Task: estimate the HLE16 result for orthorhombic scandium niobate (ScNbO4) (Cmmm, No. 65) (+1.6% uniaxial strain along [100]).
Answer: average electron effective mass 0.92 mₑ

Task: estimate the rVV10 result for monoclinic C3H9ClPb (P2_1/m, No. 11) (at 4 GPa).
Answer: average electron effective mass 0.74 mₑ

As measured, SrO (Fm-3m) at ambient pressure has an electron mass of 0.77 m_e (polaron, Hall mobility).
Task: estimate the PBEsol+D3 result for SrO (Pm-3m) (at 20 GPa).
Answer: average electron effective mass 0.41 mₑ

Q: What does r2SCAN give for Cs4Ag2AsP (Amm2) (remark: doubtful)?
A: The average electron effective mass is 0.40 mₑ.

Q: What does optB88-vdW give for tetragonal MgCu2F12 (P-4m2, No. 115) (remark: doubtful: the gap is so narrow that the bands may be inverted)?
A: The average electron effective mass is 0.90 mₑ.

Q: What does r2SCAN+rVV10 give for trigonal Ge3Cl2Br4 (P-3m1, No. 164) (+3.6% biaxial strain in the (0001) plane, other dimensions held) (remark: doubtful: the result may have an error that comes from the set-up or the analysis)?
A: The average electron effective mass is 0.52 mₑ.

Task: estimate the MVS result for orthorhombic K2CdSi (Cmcm, No. 63).
Answer: average electron effective mass 0.56 mₑ

Task: estimate the r2SCAN+D3(BJ) result for trigonal Zr2Sn3S4Se6 (P3m1, No. 156).
Answer: average electron effective mass 0.53 mₑ

Task: estimate the r2SCAN+D3(BJ) result for tetragonal VNO5 (P4/nmm, No. 129).
Answer: average electron effective mass 1.90 mₑ

Q: What does HSE06+D3 give for TiS3 (P21/m) (+4.5% shear strain between [010] and [001])?
A: The average electron effective mass is 0.72 mₑ.

Q: What does PBEsol give for rhombohedral SrMg2P2O8 (R3m, No. 160)?
A: The average electron effective mass is 0.45 mₑ.

Q: What does PBEsol give for trigonal Mg2HgBeTe4 (P3m1, No. 156)?
A: The average electron effective mass is 0.10 mₑ.

Task: estimate the MVS result for 2H-tungsten disulfide (+3.6% shear strain between [11-20] and [1-100]) (remark: doubtful).
Answer: average electron effective mass 0.56 mₑ

Q: What does r2SCAN give for rhombohedral BaCdS2O8 (R-3, No. 148)?
A: The average electron effective mass is 0.61 mₑ.

Q: What does PBEsol give for cubic perovskite strontium stannate (-1.5% biaxial strain in the (111) plane)?
A: The average electron effective mass is 0.21 mₑ.

Task: estimate the HSE06 result for monoclinic ordered AlGaS2.5Se0.5 (C2, No. 5) (-1.5% biaxial strain in the (001) plane).
Answer: average electron effective mass 0.47 mₑ